DFT results

We ran transition-state theory on optB88-vdW//r2SCAN+rVV10 on the reaction [C3H7O]* + Hf(NMe2)4 → NMe2* + [C3H7O]Hf(NMe2)3 (Hf(NMe2)4 = tetrakis(dimethylamido)hafnium) at a full inhibitor layer of isopropanol (bound by iPrOH + OH* → C3H7O* + H2O; 5.0 per nm²) on amorphous HfO2 with 6.7×10¹⁴ OH/cm² (1.19 nm² supercell, gas pressure 10 Pa) (remark: not checked against measurements; from a constrained structure, not a true saddle; one patch of a glass that a learned potential made; the top may be a constrained point on the way into the layer; with estimated vibrations) and found that its Arrhenius activation energy at 250 °C, relative to the adsorbed state is 2.67 eV, its base-10 logarithm of the unimolecular rate constant from the adsorbed state in s⁻¹ at 250 °C is -18.2, its log10 of the back-reaction rate constant in s⁻¹ at 250 °C is -5.2 and its log10 of the reaction probability at 250 °C is -28.8.
We ran optB88-vdW//r2SCAN+rVV10 on the reaction 2 C8H17S* → C16H34S* + S* at a full inhibitor layer of 1-octanethiol (bound by OctSH → C8H17S* + ½ H2; 5.6 per nm²) on clean (100)-oriented TiN surface (supercell area of 1.78 nm²) (remark: r2SCAN+rVV10 missed its lab check on layers' densities and losses; other bonds change too; the products may lie far above their lowest places) and found that its ΔEr (products adsorbed on the surface) is 0.77 eV.